Computed values

At the HSE06 + one-dimensional multiphonon theory level, an O vacancy in monoclinic HfO$_2$ (space group P2$_1$/c) (O site type: 4 × Hf at mean 2.20 Å, spin polarization 0 μB at q = 0 and 1 μB at q = -1) (remark: from an extrapolated curve; such values missed their lab check badly, and real capture can be far faster) shows a σ$_n$ (direct multiphonon, 300 K, q = 0) of 2.4e-15 cm², a σ$_n$ (direct multiphonon, 150 K, q = 0) of 2.9e-15 cm², a σ$_n$ (direct multiphonon, 450 K, q = 0) of 2.2e-15 cm², an electron capture coefficient C$_n$ at 300 K by direct multiphonon capture, initial charge state 0 of 2.3e-08 cm³/s and an E$_σ$ for electron capture near 300 K, initial charge state q = 0 of -0.01 eV.

According to HISS + one-dimensional multiphonon theory with HSE06 coupling, a Se atom occupying an O lattice site in GaInO$_4$Zn (space group P2/m) (ordered cation arrangement, at the O site with 2 Ga and 2 Zn nearest neighbours, mean distance 2.03 Å, net magnetization 1 μB in charge state +3 and 0 μB in charge state +2, metastable structure in charge state +3) (remark: one charge is never the lowest (negative U); the carrier changes its orbital on the way; other routes probably dominate; such values missed their lab check badly, and real capture can be far faster) has a σ$_n$ (direct multiphonon, 300 K, q = +3) of 2.6e-24 cm².

At the HSE06 + one-dimensional multiphonon theory level, a native Si interstitial in α-quartz O$_2$Si (space group P3$_2$21) (M$_{tot}$ = 0 μ_B at q = +2, M$_{tot}$ = 1 μ_B at q = +1, metastable state at q = +1) (remark: one vibration describes it poorly; from an extrapolated curve; other routes probably dominate; depends on where the coupling is taken; such values missed their lab check badly, and real capture can be far faster) shows a σ$_n$ (direct multiphonon, 300 K, q = +2) of 1.2e-15 cm², a σ$_n$ (direct multiphonon, 150 K, q = +2) of 1.2e-15 cm², a σ$_n$ (direct multiphonon, 450 K, q = +2) of 1.5e-15 cm², an electron capture coefficient C$_n$ at 300 K by direct multiphonon capture, initial charge state +2 of 1.9e-08 cm³/s and an E$_σ$ for electron capture near 300 K, initial charge state q = +2 of 0.01 eV.

At the HSE06 + one-dimensional multiphonon theory level, O at an interstitial site in wurtzite GaN (M$_{tot}$ = 1 μ_B at q = -1, M$_{tot}$ = 0 μ_B at q = -2, metastable state at q = -2) (remark: one charge is never the lowest (negative U); from an extrapolated curve; other routes probably dominate; depends on where the coupling is taken; such values missed their lab check badly, and real capture can be far faster) shows a hole capture cross section by direct multiphonon emission at 300 K for the defect in charge state -2 of 8.7e-20 cm², a hole capture cross section by direct multiphonon emission at 150 K for the defect in charge state -2 of 3.4e-20 cm², a hole capture cross section by direct multiphonon emission at 450 K for the defect in charge state -2 of 3.7e-19 cm², a hole capture coefficient C$_p$ at 300 K by direct multiphonon capture, initial charge state -2 of 8.8e-13 cm³/s and a local Arrhenius activation energy of the cross-section for capturing a hole at charge -2, near 300 K of 0.07 eV.

At the r2SCAN + one-dimensional multiphonon theory with HSE06 coupling level, B at an interstitial site in 4H-CSi (M$_{tot}$ = 0 μ_B at q = +1, M$_{tot}$ = 1 μ_B at q = 0, metastable state at q = +1) (remark: one charge is never the lowest (negative U); other routes probably dominate; such values missed their lab check badly, and real capture can be far faster) shows a σ$_n$ (direct multiphonon, 300 K, q = +1) of 1.8e-16 cm² and a hole capture cross section by direct multiphonon emission at 300 K for the defect in charge state 0 of 5.7e-20 cm².

At the DD-r2SCAN + one-dimensional multiphonon theory with HSE06 coupling level, Sb on N's site in β-Si3N4 (space group P63/m) (on the N site with 3 Si neighbours at a mean 1.74 Å, net spin 0 μB at charge 0 and 1 μB at charge -1) (remark: it has rearranged away from the named sites; one charge is never the lowest (negative U); the carrier changes its orbital on the way; from an extrapolated curve; near or past the s-wave limit, so it only shows fast capture; such values missed their lab check badly, and real capture can be far faster) shows a σ$_n$ (direct multiphonon, 300 K, q = 0) of 6.8e-14 cm².